Calculations on Lu2CI2 (P-3m1) with r2SCAN+rVV10 yield a distance to the next valence band of 0.00 eV.